Computed values

Crystal; Symmetry; Case; Theory; Result
NiGa₂Se₄; No. 164; at T = 600 K; r²SCAN+rVV10; "κ_ph ∥ a 6.8 W m-1 K-1; phonon thermal conductivity along b 6.8 W m-1 K-1; c-axis lattice thermal conductivity 0.83 W m-1 K-1"
Sr2PrSbO6; P21/c; at 300 K; DFT-r2SCAN; "median heat-carrier MFP 23 nm; κ-weighted median phonon speed 2.9 km s⁻¹; median relaxation time of heat-carrying phonons 6.0 ps"
BaCa2Te3; P-3m1; at 600 K; r²SCAN+rVV10; "frequency at 50% cumulative lattice thermal conductivity 48 cm-1; frequency at 90% cumulative lattice thermal conductivity 89 cm-1"
MnMo₂O₈; No. 2; at T = 300 K; r²SCAN+U+rVV10; "cubic anharmonic force as a percentage of the harmonic force at classical thermal displacements 14; percent of heat-carrying phonon scattering due to four-phonon processes 10; percentage of κ_lat carried by phonon coherences 2"